4H-SiC, F interstitial defect neighboring a vanadium substitutional on Si, 4H polytype, charge +1, spin 1/2, on the quasi-cubic site of Si, about C1 symmetry, nucleus: Si with 4 C at 1.87 to 1.89 Å, 3.22 Å from the atom with the most spin / DD-PBE0 on HSE06 geometries (remark: the isotropic part lacks core polarization) / Si-29 contact hyperfine constant: -9.03 MHz / b(²⁹Si) (A∥ = a + 2b): -0.51 MHz